[DFT (PBEsol)] YbPt2B (P6222), (11-20) surface, 6.2 Å film: calculated energy band gap = 0.00 eV
[TM] hexagonal Au5Ag (P-62m, no. 189), (10-10) face, 17.2 Å film: calculated energy band gap = 0.00 eV
[DFT (PBEsol)] tetragonal CrNi4 (I4/m, no. 87), (100) face, 8.3 Å film (remark: doubtful): calculated energy band gap = 0.00 eV
[HSE06 hybrid DFT] orthorhombic Zr3Ti2N5 (Immm, no. 71), (010) face, 6.7 Å film: calculated energy band gap = 0.00 eV
[MVS] Sc2Pt5Zn, thin film exposing the (100) face, about 8 Å thick (on the ordered crystal's own axes): calculated energy band gap = 0.00 eV
[HSE06 hybrid DFT] rhombohedral AgCu3Ni2Sn2 (R-3m, no. 166), (11-20) face, 4.3 Å film: calculated energy band gap = 0.00 eV
[HSE03] tetragonal CuAuSn (I4/mmm, no. 139), (100) face, 8.2 Å film: calculated energy band gap = 0.00 eV
[DFT (PBEsol)] Au3Sb2, thin film exposing the (0001) face, about 8 Å thick, with Cu for the outermost Au: calculated energy band gap = 0.00 eV
[HSE06 hybrid DFT] rhombohedral FeIr2Pd (R-3m, no. 166), (11-20) face, 5.4 Å film: calculated energy band gap = 0.00 eV
[PBEsol+DMFT] Co8Al (I4/mmm): calculated energy band gap = 0.00 eV
[DFT-LDA] Y3Te2Se (I4/mmm), (110) surface, 8.9 Å film: calculated energy band gap = 0.00 eV
[r2SCAN meta-GGA] monoclinic Sn2GeSi (P21/m, no. 11), (010) face, 8.6 Å film, hydrogen-capped: calculated energy band gap = 1.26 eV
[DFT (PBEsol)] hexagonal MgCuAs (P63mc, no. 186), (11-20) face, 6.1 Å film: calculated energy band gap = 0.00 eV
[MN12-SX] orthorhombic Mg2AgInS4 (Fmm2, no. 42): calculated energy band gap = 2.66 eV
[HSE12] rhombohedral In3Al2N2P3 (R3m, no. 160), (11-20) face, 5.7 Å film: calculated energy band gap = 1.74 eV
[HISS+SOC] Sb2AsS2 (C2/m), sheet, 3 layers: calculated energy band gap = 1.23 eV
[HSE06 hybrid DFT] tetragonal NaAgIn2Te4 (I-42m, no. 121): calculated energy band gap = 1.06 eV
[HSE06 hybrid DFT] TiCr2MnO8 (Cm): calculated energy band gap = 1.58 eV
[HSE06+D3] monoclinic PdPtGe2S8 (C2/m, no. 12): calculated energy band gap = 1.24 eV
[HSE06 hybrid DFT] monoclinic K2W2O7 (dipotassium ditungstate) (P21/c, no. 14), (010) face, 20.6 Å film: calculated energy band gap = 3.73 eV
[HSE06 hybrid DFT] Fe4Pt3Ni (P4/mmm): calculated energy band gap = 0.00 eV
[HSE06 hybrid DFT] monoclinic Ba2Ca2Cd2AsPBi2 (Cm, no. 8): calculated energy band gap = 0.85 eV
[DFT (PBEsol)] tetragonal V2Au3 (P4/nmm, no. 129) (remark: doubtful): calculated energy band gap = 0.00 eV
[DFT-LDA] tetragonal FeRhPd (P4/nmm, no. 129), (100) face, 6.7 Å film: calculated energy band gap = 0.00 eV
[HSE06 hybrid DFT] MnFe2PdNi2, thin film exposing the (110) face, about 7 Å thick (on the ordered crystal's own axes), with Co for the outermost Mn: calculated energy band gap = 0.00 eV
[DFT (PBEsol)] tetragonal PtAu3 (I4/mmm, no. 139), (100) face, 10.3 Å film: calculated energy band gap = 0.00 eV
[r2SCAN meta-GGA] tetragonal PtZn3 (I4/mmm, no. 139): calculated energy band gap = 0.00 eV
[GW (G0W0@PBEsol)] monoclinic Li3Ba2TaN4 (C2/c, no. 15): calculated energy band gap = 3.23 eV
[HSE06 hybrid DFT] triclinic Mg2ZnNiF8 (P-1, no. 2): calculated energy band gap = 6.51 eV
[DFT (PBEsol)] rhombohedral Sc4Pd2AgIn (R-3m, no. 166), (10-10) face, 6.8 Å film: calculated energy band gap = 0.00 eV
[HISS] orthorhombic Hg2ZnS3 (Cmc21, no. 36): calculated energy band gap = 1.69 eV
[mBEEF] rhombohedral Na2HfI6 (R-3, no. 148), two-dimensional structure, 2 layers: calculated energy band gap = 2.85 eV